Simulation summary

| compound | space group | system | theory | result |
|---|---|---|---|---|
| NiP<sub>2</sub>Si | P-4m2 | +0.5% biaxial strain in the (001) plane | DFT-PBEsol | density of states N(E) averaged over approximately E<sub>F</sub> ± 0.2 eV 0.407 states/eV per atom; ⟨v<sub>F</sub>⟩ 5.176 10⁵ m/s; E<sub>strain</sub> 0.353 meV atom⁻¹; avg. in-plane stress (+ = tension) 0.519 GPa |
| Co<sub>2</sub>FeRuY<sub>4</sub> | Pm | - | DFT-r2SCAN | density of states N(E) averaged over approximately E<sub>F</sub> ± 0.2 eV 0.785 states/eV per atom; spin polarization around the Fermi energy -38.47 %; largest local magnetic moment (spin contribution) 2.185 Bohr magnetons |
| CMoNTi | R3m | at 3 GPa | DFT-PBEsol | density of states N(E) averaged over approximately E<sub>F</sub> ± 0.2 eV 0.381 states/eV per atom; ⟨v<sub>F</sub>⟩ 5.442 10⁵ m/s |
| AlCd<sub>4</sub>Hf<sub>5</sub> | P4/mmm | +1% biaxial strain in the (001) plane | DFT-PBEsol | density of states N(E) averaged over approximately E<sub>F</sub> ± 0.2 eV 0.887 states/eV per atom; avg. in-plane stress (+ = tension) 1.077 GPa |
| Ni3AgPb2Bi | Cm | - | optPBE-vdW | density of states N(E) averaged over approximately E<sub>F</sub> ± 0.2 eV 0.599 states/eV per atom |
| LaP<sub>2</sub>Pt<sub>2</sub>Sr | P-3m1 | -1% biaxial strain in the (0001) plane | DFT-HSE06 | density of states N(E) averaged over approximately E<sub>F</sub> ± 0.2 eV 0.154 states/eV per atom |
| Al<sub>4</sub>Fe<sub>5</sub>In | P4/mmm | - | DFT-PBEsol | density of states N(E) averaged over approximately E<sub>F</sub> ± 0.2 eV 1.119 states/eV per atom; spin polarization around the Fermi energy -63.60 %; largest local magnetic moment (spin contribution) 2.008 Bohr magnetons |
| Ge<sub>3</sub>SSe<sub>3</sub>Te<sub>2</sub> | P3m1 | - | N12-SX | density of states N(E) averaged over approximately E<sub>F</sub> ± 0.2 eV 0.348 states/eV per atom |
| CoNi5 | P-62m | -2% biaxial strain in the (0001) plane | DFT-PBEsol | density of states N(E) averaged over approximately E<sub>F</sub> ± 0.2 eV 1.419 states/eV per atom; spin polarization around the Fermi energy -78.84 %; largest local magnetic moment (spin contribution) 1.743 Bohr magnetons; E<sub>strain</sub> 12.72 meV atom⁻¹; avg. in-plane stress (+ = tension) -10.12 GPa |
| GeInPt<sub>5</sub> | P4/mmm | +1.5% biaxial strain in the (001) plane | r2SCAN+SOC | density of states N(E) averaged over approximately E<sub>F</sub> ± 0.2 eV 0.513 states/eV per atom |
| Mn3Fe4Co | P2/m | - | DFT-PBEsol | density of states N(E) averaged over approximately E<sub>F</sub> ± 0.2 eV 1.408 states/eV per atom; spin polarization around the Fermi energy 33.43 %; largest local magnetic moment (spin contribution) 2.199 Bohr magnetons |
| Heusler Co<sub>2</sub>FeGe | Fm-3m | +2% biaxial strain in the (001) plane | DFT-r2SCAN | density of states N(E) averaged over approximately E<sub>F</sub> ± 0.2 eV 0.156 states/eV per atom; ⟨v<sub>F</sub>⟩ 9.739 10⁵ m/s; spin polarization around the Fermi energy 96.21 %; largest local magnetic moment (spin contribution) 3.108 Bohr magnetons; E<sub>strain</sub> 7.839 meV atom⁻¹; avg. in-plane stress (+ = tension) 5.399 GPa |